First-principles data

- HfTaC2 in P-4m2, biaxial ε_∥ = -2%, (100) plane: PBEsol density of states within about 0.2 eV of the Fermi level 0.329 states/eV per atom, mean Fermi velocity 6.020 10⁵ m/s, energy relative to the unstrained cell 11.16 meV/atom, mean in-plane stress, positive in tension -5.860 GPa
- ordered Zr0.25Ti0.75Si0.5Ge0.5 in Pmm2, 12 GPa: LDA density of states within about 0.2 eV of the Fermi level 0.550 states/eV per atom
- SnCd3Se3Te in Pm, constrained to the SnGe3Se3Te lattice: rVV10 density of states within about 0.2 eV of the Fermi level 0.180 states/eV per atom
- AuSn8Sb in C222, -0.8% biaxial strain in the (001) plane: PBE (remark: doubtful: the k-mesh, or the interpolation on it, may be too coarse) density of states within about 0.2 eV of the Fermi level 0.545 states/eV per atom
- Li2PtGa in F-43m, +1.5% biaxial strain in the (110) plane: PBEsol density of states within about 0.2 eV of the Fermi level 0.342 states/eV per atom, mean Fermi velocity 8.573 10⁵ m/s, energy relative to the unstrained cell 2.955 meV/atom, mean in-plane stress, positive in tension 2.360 GPa
- L12 Pt3Fe in Pm-3m: r2SCAN (remark: not the ground state) density of states within about 0.2 eV of the Fermi level 0.764 states/eV per atom, mean Fermi velocity 4.085 10⁵ m/s, spin polarisation near the Fermi level -22.13 %, largest spin moment on one atom 3.523 μB; vs measured: ordered moment 3.3 μB (Cu3Au type, for Fe, atomically ordered, neutron diffraction)
- AuSbSSe in R3m: PBE+D3(BJ) density of states within about 0.2 eV of the Fermi level 0.706 states/eV per atom, mean Fermi velocity 4.125 10⁵ m/s
- VPt2Se4Te2 in C2/m, +1.6% [010] uniaxial strain: PBE+D3(BJ) density of states within about 0.2 eV of the Fermi level 0.564 states/eV per atom, spin polarisation near the Fermi level 61.08 %, largest spin moment on one atom 1.547 μB, energy relative to the unstrained cell 1.402 meV/atom, uniaxial stress, positive in tension 1.288 GPa
- CuInSn2O6 in Pmm2: PBEsol density of states within about 0.2 eV of the Fermi level 0.233 states/eV per atom, spin polarisation near the Fermi level -71.72 %, largest spin moment on one atom 0.163 μB
- InGe in Pm-3m: PBE density of states within about 0.2 eV of the Fermi level 0.506 states/eV per atom, mean Fermi velocity 12.02 10⁵ m/s
- TiAl2 in Fm-3m: PBEsol (remark: doubtful) density of states within about 0.2 eV of the Fermi level 0.643 states/eV per atom
- Hf2Nb3N5 in P-6m2: PBE density of states within about 0.2 eV of the Fermi level 0.343 states/eV per atom